At the PBEsol level, Co4Ge4Hf3 (C2/m) shows a density of states within about 0.4 eV of the Fermi energy of 0.686 states/eV per atom.
According to r2SCAN, Re substituting for Zr in reidite (ZrSiO4) (I41/a) (1 in 8) has a length of lattice vector a of 4.734 Å, a unit cell dimension c of 10.45 Å, a mean distance between the dopant and its 8 nearest neighbours of 2.169 Å and a volume change per atom of -1.034 %.